DFT results

CHC-covered Al-terminated Al$_{3}$Ti(110), 1.4 nm² cell
functional: rev-vdW-DF2
remark: not checked against measurements; the surface itself rearranges; lies above a mixture of thinner and denser layers in rev-vdW-DF2
mean energy of formation per adsorbate from CH$_{4}$(g) and H$_{2}$(g) at 2.9 per nm²: 2.99 eV

W_ad on the Se-terminated surface of free-standing monolayer WSSe (Janus 2H)
functional: r2SCAN+rVV10
stable defect charge q (E$_{F}$ = midgap): 0.00 e

β-Si$_{3}$N$_{4}$(0001) functionalized with NH$_{2}$ at 6.0/nm² and NH at 6.0/nm², band of the antisymmetric C-H stretch of CH3 bonded to O (mixed with the symmetric C-H stretch of CH3 bonded to C; 2 modes per cell) at the reacting site after the step N-H* + Hf(MeCp)2Me(OMe) → N-Hf(MeCp)2(OMe)* + CH4, 1.5 nm² cell
functional: PBEsol
remark: not checked against measurements; the product may have lower forms
IR band intensity per simulation cell (electric field along the surface normal): 20 km/mol

6-cation-layer free-standing (001) slab of α-PbO$_{2}$-structured TiO$_{2}$ (Pbcn), indexed on a 4.5 × 5.5 × 4.9 Å cell, bare
functional: r2SCAN+rVV10
remark: not checked against measurements
surface formation energy (mean of both faces): 1.54 J/m^2
abs. face-to-face vacuum-level offset: 0.00 eV

amorphous indium gallium zinc oxide (In:Ga:Zn = 3:1:1 in atomic ratio) with interstitial hydrogen, 168-atom sample no. 5
functional: r2SCAN + transition-state theory
remark: a learned potential made the glass; the activation energy is too high, to judge by measurements
E$_{a}$ of defect diffusion in charge state +1, 100–400 °C: 1.27 eV
log10 D$_{0}$ (cm²/s), q = +1, 100–400 °C: -0.6

gas-phase reaction Al(CH3CH(CH2)CH3)2Br → Al(CH3CH(CH2)CH3)2 + Br
functional: CCSD(T)//PBE0-D3(BJ)
remark: not checked against measurements
molar reaction enthalpy at 298 K: 446.6 kJ mol⁻¹

clean (100)-oriented TiN surface, reaction Ru(PhEt)(Et-chd) → Ru(PhEt)* + Et-chd* (Ru(PhEt)(Et-chd) = (1-ethyl-1,4-cyclohexadiene)(ethylbenzene)ruthenium), 1.16 nm² cell, gas at 10 Pa
functional: transition-state theory on optB88-vdW//r2SCAN+rVV10
remark: r2SCAN+rVV10 missed its lab check on sticking probabilities; a lower path may exist; a lower, reacted state exists; crowded by its periodic images; other bonds change too; the saddle may be that of another motion
Arrhenius activation energy E$_{a}$ with the adsorbed state as initial state, T = 250 °C: 1.29 eV
lg(k/s⁻¹) for the reaction starting from the adsorbed state, 250 °C: 0.6
log10(k$_{rev}$/s⁻¹) at 250 °C: -9.4
log10 of the reactive sticking coefficient at 250 °C: -5.7

CH$_{2}$CHC(O)CHCHCHC* dissociation to CH$_{2}$CHC(O)CHCCHC* + H* at the (111) surface of nickel
functional: r2SCAN+rVV10//rev-vdW-DF2
remark: the same calculation in rev-vdW-DF2 missed its lab check; close to its periodic image, so may depend on the cell's size
barrier height from the adsorbed reactant to the transition state: 0.82 eV

TS3 for H$_{3}$PO$_{4}$-assisted Si–N hydrolysis of SiF$_{3}$-NH$_{2}$ (Si3N4 cluster model) in water, 3 further explicit waters, etchant at 1 mol/L, associative path; at this point: Si-N breaks
functional: ωB97M-V/SMD//B3LYP-D4
Wiberg index of the scissile Si–N bond to the leaving group: 0.10
IAO charge on the central Si atom: 2.10 e
IAO atomic charge on the departing N atom: -0.85 e

bare Mo(110), reaction MoCl5 → MoCl4* + Cl* at a full inhibitor layer of 1-hexene (bound by BuCHCH2 → C6H11* + ½ H2; 0.7 per nm²), 1.54 nm² cell, gas at 10 Pa
functional: transition-state theory on r2SCAN+rVV10
remark: not checked against measurements; an upper limit; other bonds change too; with estimated vibrations
log10(r$_{net}$ / s⁻¹) per site at 250 °C, competing reactions neglected: 4.1
log10(r$_{net}$ / s⁻¹) per site at 400 °C, competing reactions neglected: 4.1
log10(r$_{net}$ / s⁻¹) per site at 550 °C, competing reactions neglected: 4.0

polar o-HfO$_{2}$ co-doped on the cation sublattice with Gd (12.5%) and Nb (12.5%), stress-free, one quasi-random Hf24Gd4Nb4O64 cell
functional: LDA
⟨ε^S⟩, static relative permittivity: 23.9
static dielectric constant along the long a axis at fixed strain: 21.1
static relative permittivity ε$_{r}$ along the b axis at constant strain: 26.6
polar-axis (c) static dielectric constant, strain-clamped: 24.0

a-HfO$_{2}$ (6.7 OH/nm²), reaction O-H* + Hf(NMe2)4 → O-Hf(NMe2)3* + HNMe2 (Hf(NMe2)4 = tetrakis(dimethylamido)hafnium) at a full inhibitor layer of butylphosphonic acid (bound by BuPO3H2 + OH* → PC4H10O3* + H2O; 3.3 per nm²), 1.19 nm² cell, gas at 10 Pa
functional: transition-state theory on rev-vdW-DF2//r2SCAN+rVV10
remark: not checked against measurements; from a constrained structure, not a true saddle; one patch of a glass that a learned potential made; with estimated vibrations
lg(k/s⁻¹) for the reaction starting from the adsorbed state, 250 °C: -15.4

tetragonal copper dialuminide [I4/mcm], Ar at an interstitial site, most stable site, Ar next to 8 Al and 4 Cu, host Al displaced off the lattice sites, Ar taken from Ar gas
functional: RPBE on rescaled r2SCAN geometries
remark: not checked against measurements; the small cell strains the interstitial, raising its energy
solution energy without ZPE correction: 5.92 eV
solution energy including r2SCAN zero-point energy: 5.95 eV

β-gallia [C2/m], Ti substitutional on Ga, octahedral Ga site, charge +1, no free-carrier scattering, 1e20 defects/cm³, averaged over directions
functional: HSE06 (partly with r2SCAN force constants) + T-matrix and Boltzmann transport
remark: the same calculation in r2SCAN missed its lab check on dopants that give free carriers; the defect's scattering is probably a little low; the change in the bonds probably reaches beyond the atoms calculated
κ$_{L}$ (300 K, boundary MFP 20 nm): 5.41 W/m-K
κ$_{L}$ (300 K, boundary MFP 100 nm): 8.64 W/m-K
κ$_{L}$ (300 K, boundary MFP 1000 nm): 13.0 W/m-K

reaction AlH$_{2}$I(g) + e⁻ → AlHI(g) + H⁻(g)
functional: B2GP-PLYP-D3(BJ)//ωB97X-D3(BJ)
remark: not checked against measurements
thermodynamic energy threshold E$_{thr}$ at 0 K: 2.88 eV

pseudomorphic Pt on Ir(110), 3 monolayers
functional: r2SCAN+rVV10
work function Φ: 5.52 eV
minimum interatomic distance between the first monolayer and substrate Ir: 2.72 Å
average Bader charge of the first-layer atoms: -0.07 e
magnitude of the topmost atomic layer's Hirshfeld magnetic moment per atom (spin only): 0.02 μB
surface-layer d-band centre with respect to the Fermi level: -2.25 eV

zinc-blende InP [F-43m], Ru on In's site, charge +1, no free-carrier scattering, 1e20 defects/cm³
functional: PBEsol (partly with r2SCAN force constants) + T-matrix and Boltzmann transport
remark: the same calculation in r2SCAN missed its lab check on dopants that give free carriers; the defect's scattering is probably a little low; from a small supercell, whose images affect the defect strongly
κ$_{L}$ (300 K, defect IFC perturbation only): 28.2 W/m-K

SiH2(NHtBu)2 adsorbed on α-quartz SiO2(0001) with 9.7 geminal silanols per nm², coverage 0.70 per nm², intact
functional: r2SCAN+rVV10
adsorption-induced deformation energy of the surface: 0.38 eV
molecular deformation energy on adsorption: 0.17 eV
adsorbate-slab interaction energy, excluding deformation energies: -1.43 eV
dispersion component of the adsorption energy from the nonlocal correlation functional: -0.49 eV

bare Cu(110) surface, reaction aniline → C6H6N* + H* (by C-H scission), 1.08 nm² cell, gas at 10 Pa
functional: transition-state theory on r2SCAN+rVV10
remark: this method missed its lab check on sticking probabilities; with estimated vibrations
log10 of the pre-exponential factor for the reaction from the adsorbed state in s⁻¹ at 250 °C: 13.1
lg(k/s⁻¹) for the reaction starting from the adsorbed state, 250 °C: 1.6

gas-phase reaction TiCl3(OH) → TiCl3 + OH
functional: PBE0-D3(BJ)
Ti-O bond length to the leaving ligand in the reactant: 1.748 Å
total Wiberg-Mayer bond order to the leaving ligand: 1.16
relaxed force constant of the breaking bond: 378 N/m
sum of Bader atomic charges over the leaving ligand in the reactant: -0.51 e
D$_{e}$ to unrelaxed fragments: 449 kJ mol⁻¹

W [Im-3m], free-standing 3.01 nm thick (100) film, 19 atomic layers, 300 K, current along [001]
functional: PBEsol + non-self-consistent spin-orbit coupling on rescaled r2SCAN geometries
remark: not checked against measurements
ballistic-limit G/W (chemical potential shift Δμ = -0.2 eV): 20.7 G₀/nm
ballistic-limit G/W (chemical potential shift Δμ = -0.1 eV): 21.6 G₀/nm
ballistic-limit G/W (chemical potential shift Δμ = +0.1 eV): 22.2 G₀/nm
ballistic-limit G/W (chemical potential shift Δμ = +0.2 eV): 25.1 G₀/nm

(213) twin/matrix interface in β-Sn
functional: RPBE
remark: the same calculation in r2SCAN missed its lab check; a lower structure may exist; may depend on the cell's size; sensitive to the k-points
E$_{GB}$: 0.168 J/m^2

CH$_{2}$C(O)CHC(CH)O* dissociation to CH$_{2}$C(O)CHC(C)O* + H* at the (10$\bar{1}$1) surface of ruthenium
functional: rev-vdW-DF2
remark: this method missed its lab check
barrier height from the adsorbed reactant to the transition state: 0.46 eV

amorphous indium-gallium oxide (1:1 In:Ga), O atom (bonded to 1 In and 2 Ga; to 1 In and 3 Ga without the defect; 3.25 Å from the defect) at interstitial H (charge +1; as a hydroxyl; nearest metals Ga at 2.4 Å, In at 2.7 Å, Ga at 2.8 Å, In at 2.9 Å and In at 3.1 Å)
functional: r²SCAN
remark: not checked against measurements; a learned potential made the glass; includes a lasting rearrangement of the glass; without the cell's charged background, about 0.2 eV higher per unit of positive charge; with the core hole its sign may differ
initial-state oxygen 1s core-electron binding energy minus its mean value in the film without defects: 0.52 eV
initial-state ΔBE(O 1s) vs. the same atom without the defect: 0.30 eV

bare, unpassivated (001) surface of the C54 polymorph of TiSi$_{2}$, surface Ti atom (bonded to 7 Si, and to O of the adsorbate; level with the adsorbate-free surface's top heavy atom; one of 2 alike) beside reacted H2O2 (split into OH (on Ti) and OH (on Si and Ti)), coverage 0.64 per nm²
functional: PBEsol ΔSCF on r2SCAN+rVV10 geometries
remark: its lab check passed, but had no case like this; the thin slab distorts; the surface is metastable, as it has a lower form; other products may be lower
Ti 2p3/2 core-level shift with respect to the substrate line: 0.67 eV

alpha-aluminium oxide, Al-site vacancy next to a N substitutional on O, in its lowest form at each charge
functional: DD-r2SCAN
remark: the supercell may bias an open shell's anisotropy; not checked against measurements
lowest principal value of the defect elastic dipole, q = -1, Fermi energy at the valence-band maximum (expansion positive): -3.7 eV
intermediate principal value of the elastic dipole tensor (positive = expansive) for charge state -1, Fermi level at the VBM: 7.3 eV
largest elastic dipole eigenvalue at charge -1, Fermi energy at the valence-band maximum (positive if the lattice expands): 16.6 eV

a-InGaZnO$_{4}$ (6.9 OH/nm²), surface O atom (bonded to Ga, and to Si of the adsorbate; 0.5 Å above the adsorbate-free surface's top heavy atom) beside the adsorbed product of the step O-Si(SiCl3)Cl2* + H2O → O-Si(SiCl3)Cl(OH)* + HCl (earlier: Si2Cl6 binds at O-H and loses Cl as HCl; SiCl3 = trichlorosilyl), coverage 0.86 per nm²
functional: PBEsol ΔSCF on r2SCAN+rVV10 geometries
remark: its lab check passed, but had no case like this; one small patch, and a learned potential made the glass; the surface is metastable, as it has a lower form; the product may have lower forms
O 1s core-electron binding energy (CEBE) from the adsorbate-free substrate's vacuum level on a scale anchored to one measured line: 536.13 eV
O 1s core-level shift with respect to the substrate line: 1.49 eV

interstitial H near the interface of amorphous Al2O3 on amorphous SiO2, 5.1 Å into the amorphous SiO2 from interface 1, bonded to 1 O at charge +1, bonded to 1 Si at charge -1
functional: HSE06
remark: one site in one model; its depth differs with its charge; this method missed its lab check
(+1/-1) charge transition level above the VBM of amorphous Al$_{2}$O$_{3}$: 3.74 eV
E$_{C}$ − E$_{t}$ (+1/-1, a-Al$_{2}$O$_{3}$): 1.70 eV
(+1/-1) charge transition level above the VBM of amorphous SiO$_{2}$: 4.25 eV
E$_{C}$ − E$_{t}$ (+1/-1, a-SiO$_{2}$): 3.22 eV

Cu_2 cluster on the clean TaC(100) surface, lowest form found, unreacted with the surface
functional: r2SCAN+rVV10
remark: this method missed its lab check
binding energy per atom relative to isolated adatoms (positive = bound): 0.57 eV
E$_{detach}$ (one atom to an isolated adatom): 1.14 eV
excess energy per atom relative to the bulk metal: 1.02 eV
E$_{b}$/n relative to isolated gas-phase atoms (positive = bound): 3.12 eV

N_O + H near the interface of amorphous HfO$_{2}$ on amorphous InGaZn$_{4}$O$_{7}$, 0.5 Å into the amorphous InGaZn4O7 from interface 1
functional: r²SCAN
remark: one site in one model; the glass itself may hold the carrier; the passivant doesn't stay bonded at the defect; its depth differs with its charge; the same calculation in HSE06 missed its lab check
(+3/+2) charge transition level above the VBM of amorphous InGaZn$_{4}$O$_{7}$: 0.73 eV
(+3/0) charge transition level above the VBM of amorphous InGaZn$_{4}$O$_{7}$: 0.71 eV
(+2/0) charge transition level above the VBM of amorphous InGaZn$_{4}$O$_{7}$: 0.70 eV

wurtzite ZnO with Na on 4.17% of the cation sites and compensating vacancies on 2.08% of the O sites, stress-free, one quasi-random Zn46Na2O47 cell
functional: PBEsol
remark: not checked against measurements
a: 3.248 Å
cell parameter c: 5.229 Å

p(2×2)-reconstructed Si(100) slab (initially adsorbate-free, tilted dimers) with Cl added at a surface density of 13.5 nm⁻², recoil ejection of Cl from the surface, kick along the outward normal to the Cl atom, which has 1 Cl-Si bond to the surface and is outermost, 1.18 nm² cell at 0 K
functional: r²SCAN
remark: on a coarse k-mesh that may miss the band edges
theoretical energy gap of the slab prior to the recoil event: 1.84 eV